Simulation summary

[DFT-r2SCAN] m-HfO₂, F_O-In_Hf associate, net charge 0, at the O lattice position having 3 Hf atoms 2.04 to 2.14 Å away: net atomic charge from Bader analysis for one O atom 3.1 Å from the center of the defect = -1.30 e, average partial charge from Bader analysis of 2 oxygen atoms 3.2 Å away from the defect center = -1.35 e, net atomic charge from Bader analysis for one O atom 3.3 Å from the center of the defect = -1.33 e, net atomic charge from Bader analysis for one O atom 3.6 Å from the center of the defect = -1.30 e, average partial charge from Bader analysis of 2 oxygen atoms 3.7 Å away from the defect center = -1.33 e, net atomic charge from Bader analysis for one O atom 3.8 Å from the center of the defect = -1.35 e
[r2SCAN on r2SCAN+rVV10 geometries] clean α-Al₂O₃(0001), surface O atom (bonded to 5 Al; 2.2 Å below the adsorbate-free surface's top heavy atom; one of 2 alike) beside reacted GaMe3 (split into CH3Ga (on O) and 2 × CH3 (on Al)), coverage 0.73 × 10¹⁴ cm⁻² (remark: other products may be lower): ground-state q_Bader(O) = -1.70 e, O Bader charge (core-hole state, incl. hole charge) = -0.99 e, range (max − min) of O 1s shifts over like atoms in the initial-state approximation = 0.09 eV
[r2SCAN on r2SCAN+rVV10 geometries] OH/H-terminated AlN(101̄0) (one OH on each top-layer Al, one H on each top-layer N), surface O atom (bonded to Al, and to Si of the adsorbate; level with the adsorbate-free surface's top heavy atom) beside the adsorbed product of the step O-H* + SiMe3(NMe2) → O-SiMe3* + HNMe2, coverage 1.08 × 10¹⁴ cm⁻² (remark: the surface is metastable, as it has a lower form; the product may have lower forms): ground-state q_Bader(O) = -1.64 e, O Bader charge (core-hole state, incl. hole charge) = -0.92 e
[DFT-r2SCAN] tetragonal GeO₂, As_Ge-V_Ge associate, charge -3, atom: O with 1 As at 1.71 Å and 1 Ge at 1.81 Å, 1.7 Å from the defect: O Bader charge q (ground state) = -1.19 e, shift in the QTAIM atomic charge of O from its value in the defect-free crystal = 0.10 e
[r2SCAN on r2SCAN+rVV10 geometries] Ru(0001) (clean surface), O atom (in CO; bonded to C; one of 2 alike) of the adsorbed product of the step W(CO)5* → W(CO)4* + CO* (earlier: W(CO)6 dissociates at its bond to CO), coverage 0.99 × 10¹⁴ cm⁻² (remark: the product may have lower forms): ground-state q_Bader(O) = -1.11 e, O Bader charge (core-hole state, incl. hole charge) = -0.71 e, ΔN_Bader of the adsorbate (core-hole state minus ground state, overestimates charge transfer) = 1.01, range (max − min) of O 1s shifts over like atoms in the initial-state approximation = 0.06 eV
[r2SCAN on r2SCAN+rVV10 geometries] (0001) surface of α-quartz (SiO₂) with 9.7 geminal silanol groups per nm², surface O atom (bonded to H and Si, and to Zr of the adsorbate; donating an H bond to O; 0.1 Å above the adsorbate-free surface's top heavy atom; one of 2 alike) beside intact adsorbed ZrCl4, coverage 0.70 × 10¹⁴ cm⁻²: ground-state q_Bader(O) = -1.50 e, O Bader charge (core-hole state, incl. hole charge) = -0.91 e, range (max − min) of O 1s shifts over like atoms in the initial-state approximation = 0.05 eV
[DFT-r2SCAN] wurtzite ZnO [P63mc], Al on Zn's site next to Na on Zn's site, charge 0, atom: O with 1 Al at 1.75 Å, 2 Zn at 1.98 to 1.99 Å and 1 Na at 2.23 Å, 1.7 Å from the defect: O Bader charge q (ground state) = -1.47 e, shift in the QTAIM atomic charge of O from its value in the defect-free crystal = -0.20 e
[DFT-r2SCAN] InGaZnO₄ [P2/m], Sn_Ga-V_O associate, Ga and Zn ordered in rows, charge +1, on the O site with 2 Ga at 1.88 to 2.15 Å and 2 Zn at 1.97 Å, atom: O with 1 Ga at 1.86 Å, 2 Zn at 2.01 to 2.02 Å and 1 Sn at 2.25 Å, 2.3 Å from the defect: O Bader charge q (ground state) = -1.30 e, shift in the QTAIM atomic charge of O from its value in the defect-free crystal = 0.00 e